Computed values

r2SCAN meta-GGA predicts that Hf2Ta2C3 (R-3m) has a B0 of 256 GPa.